Calculated properties

According to a collision-limit estimate on ωB97M-V//PBE0-D3(BJ), the gas-phase reaction Si(NMe2)3(OtBu) → Si(NMe2)3 + OtBu (remark: not checked against measurements) has a log10 of an upper bound on the high-pressure rate constant in s⁻¹ (200 °C) of -35.9, a log10 of an upper bound on the high-pressure rate constant in s⁻¹ (300 °C) of -25.9 and a log10 of an upper bound on the high-pressure rate constant in s⁻¹ (400 °C) of -19.0.

According to ωB97M-V//PBE0-D3(BJ), gaseous SnI (remark: spin-orbit coupling is treated only roughly) has a ground-state spin multiplicity of 2.

According to LC-ωPBE-D3(BJ)/SMD//B3LYP-D4, the aqueous cleavage of the Zn-O bond of Zn(OH)(H2O)2-OSn(OH)3 (a cluster model of an oxide of In, Ga, Zn or Sn, such as IGZO or ITO) by F⁻ (3 further explicit waters, etchant at 1 mol/L, a path on which the metal first binds the new group) (remark: this method missed its lab check; the metal has fewer neighbors than in many solids, so may react far more easily than its film; the metal may hold too few waters; ωB97M-V's barriers on metals are below measured ones; forms with a further bridge, which can be much lower, were left out) has a Gibbs energy barrier at 25 °C (largest rise from the reactants or any minimum reached first) of 37.6 kJ/mol and a log10 of the Eyring rate per bond in s⁻¹ (25 °C, 1 mol/L of etchant) of 6.2.

At the r²SCAN ΔSCF on r²SCAN+rVV10 geometries level, a C atom (in CO; bonded to O, and to Ir of the surface; one of 2 alike) of reacted Cr(CO)6 (split into C4CrO4 (on Ir) and 2 × CO (on Ir)) on Ir(111) (clean surface) (coverage 0.98 × 10¹⁴ cm⁻²) (remark: its lab check passed, but had no case like this; other products may be lower) shows a core-level C 1s binding energy (from the Fermi level, calibrated to one measured line) of 286.14 eV.

According to PBE0-D3(BJ)//ωB97X-D3(BJ), B(CH₃)₃ + Zn(C₂H₅)₂ → B(CH₂CH₃)(CH₃)₂ + Zn(C₂H₅)(CH₃) (gas-phase ligand exchange) (remark: not checked against measurements) has a transition-state enthalpy at 298 K (relative to the separated reactants, singlet path, step 2 of 2) of 3.3 kJ/mol.

At the PBE0-D3(BJ) level, the gas-phase reaction GeH2(CO) → GeH2 + CO shows a Ge-C distance to the leaving ligand in the reactant of 2.006 Å, a total Wiberg-Mayer bond order to the leaving ligand of 1.00, a relaxed force constant of the bond that breaks of 131 N/m, a Bader charge on the leaving ligand in the reactant of -0.13 e and an electronic dissociation energy to unrelaxed fragments of 101 kJ/mol.

According to PBEsol, the Σ11 (113)[1-10] symmetric tilt grain boundary in fcc Cu (pulled along its normal at 0 K with the lateral lattice held, 22-site bicrystal 2.5 Å across at its narrowest with boundaries 12 Å apart, 450 eV cutoff, strain counted from the clean bicrystal's length, tension positive) (remark: not fully relaxed) has a normal stress (at 23.25% strain) of 14.2 GPa and a normal stress (at 24% strain) of 16.3 GPa.

At the transition-state theory on rev-vdW-DF2//r²SCAN+rVV10 level, the reaction SiH4 → SiH3* + H* on clean Ge(100)-p(2×2) with buckled dimers (cell footprint 1.28 nm², gas pressure set to 10 Pa) (remark: this method missed its lab check on sticking probabilities; a lower path may exist) shows a Arrhenius activation energy of the reaction from the adsorbed state (250 °C) of 0.62 eV, a log10 of the rate constant of the reaction from the adsorbed state in s⁻¹ (250 °C) of 6.2, a log10 of the reverse rate constant in s⁻¹ (250 °C) of -2.1 and a log10 of the forward rate per site in s⁻¹, ignoring the reverse reaction (250 °C) of -1.7.

According to transition-state theory on rev-vdW-DF2//r²SCAN+rVV10 (no better than guessing on published processes), the initial uptake of MoOCl4 after the inhibitor aniline (100 Pa; a full layer wherever it stays) on bare Mo(110) versus amorphous SiO2 with 4.1 OH per nm² (precursor at 10 Pa) (remark: this method missed its lab check on sticking probabilities; first steps on ideal surfaces, not a film's selectivity; one patch of a glass that a learned potential made; the slab has a lower form; this approach missed its lab check on selectivity; uptake on Mo(110) may be too high) has a log10 of the uptake rate on Mo(110) over that on SiO2 (250 °C) of 2.3.

At the r²SCAN on PBEsol geometries level, disorder due to antisite defects in Ni2 Si1 (space group No. 62) (S_LRO = 0.74, versus 1 for the ordered crystal and 0 for random site occupancy) (remark: a cell changed shape, which a film might not allow) shows a density of states at the Fermi level of 0.53 states/(eV atom) and an energy above the perfect crystal of 0.156 eV/atom.

According to rev-vdW-DF2 on r²SCAN+rVV10 geometries, one Ne atom in a-SiO₂ (normal density, bond-switching model) (remark: not checked against measurements; the glass is a bond-switching model) has a solution energy at the lowest site (from the free gas, negative if bound, median over 5 cells) of -0.11 eV.

According to r²SCAN on r²SCAN+rVV10 geometries, a vacuum-separated ZrO₂ (111) slab containing 2 cation planes and constructed from the non-centrosymmetric orthorhombic structure (space group Pca2_1) (polar c axis, OH⁻ groups added to the positive face and H⁺ ions to the negative face, 1 of each per 46 Å² surface cell) (remark: not checked against measurements; sensitive to the arrangement of H) has a vacuum level at the polarization's positive face minus that at its negative face of 0.32 eV.

At the PBEsol level, a perovskite superlattice with SrTiO₃ and BaZrO₃ layered parallel to the (110) plane (3 and 1 cation planes in turn, stress-free, space group Pmc21, pseudocubic axes a ≤ b) (remark: not checked against measurements; its symmetry isn't settled; omits the quantum motion that keeps real SrTiO3 non-polar) shows a mean polar displacement of Ti along a of 0.000 Å, a mean polar displacement of Ti along b of 0.000 Å and a mean polar displacement of Ti along c of 0.167 Å.

At the r²SCAN ΔSCF on HSE06 geometries level, an O atom (bonded to 1 Al at 1.87 Å and 2 Ga at 1.96 to 2.01 Å; 0.1 Å from the defect's centre; 1.5 Å into the Al0.25Ga0.75N from the interface at the Ga face (0001) of Al0.25Ga0.75N) at an N vacancy (charge +1; 1.5 Å into the Al0.25Ga0.75N from the interface at the Ga face (0001) of Al0.25Ga0.75N) in a stack of Al2O3 on Al0.25Ga0.75N(0001) (remark: atoms' shifts narrowly missed their lab check; one small model of the interface; the glass has partly ordered; includes a wider rearrangement of the stack; atoms move off their sites) shows a core-level O 1s binding-energy shift (relative to the same atom without the defect) of 0.40 eV.

At the LDA on r²SCAN+rVV10 geometries level, an m-Hf₀.₅Zr₀.₅O₂ (1̄11) slab in vacuum (P21/c, 5 cation layers) (cations ordered in alternating Hf and Zr planes, 3 HCl per surface, in-plane cell area 44 Å²) (remark: not checked against measurements) shows a surface energy (mean of both faces, relative to the crystal and free HCl at 0 K) of -0.5 J/m2, an energy relative to the bulk monoclinic (P21/c) phase and free HCl at 0 K of -146.7 meV per cation and an energy change from the bare film (per HCl taken up, negative if favorable) of -1.716 eV.

According to r2SCAN, oxygen vacancy in amorphous Ga–Zn–O (Ga:Zn = 5:1) (174-atom cell, configuration 6) (remark: a learned potential made the glass; not checked against measurements; the RPA puts such levels lower in energy) has a transition level below conduction band (+2/0, between each charge's most stable site) of 0.10 eV.